Compound  Space group  Method  Result
monoclinic ordered Cd0.5Zn0.5O  P21  r2SCAN meta-GGA  mean Bader charge on cadmium atoms 1.24 e; mean Bader charge on zinc atoms 1.25 e; mean Bader charge on oxygen atoms -1.25 e
tetragonal BaF11Pd2  I4/mcm  r2SCAN meta-GGA  mean Bader charge on barium atoms 1.81 e; mean Bader charge on palladium atoms 2.02 e; mean Bader charge on fluorine atoms -0.53 e
HfSbH  P-6m2  r2SCAN meta-GGA  mean Bader charge on hafnium atoms 1.69 e; mean Bader charge on antimony atoms -1.10 e; mean Bader charge on hydrogen atoms -0.59 e
tetragonal Pd5SeTl  P4/mmm  r2SCAN meta-GGA  mean Bader charge on palladium atoms -0.06 e; mean Bader charge on thallium atoms 0.46 e; mean Bader charge on selenium atoms -0.17 e